Task: estimate the LDA (VWN) result for PbFCl-type SrFCl.
Answer: electron effective mass 0.54 m_e

Task: estimate the PET-OMat-S (machine-learned potential) result for Au1 Cr1 O2 in C2/m (remark: doubtful).
Answer: volume 12.6 Å³/atom

Task: estimate the DFT (PBE) result for GeSi5 in Pm.
Answer: hole mass (harmonic mean over directions) 0.200 m_e

Q: What does WC give for HfTi3O8 in Cm (remark: doubtful)?
A: The electron effective mass is 2.44 m_e.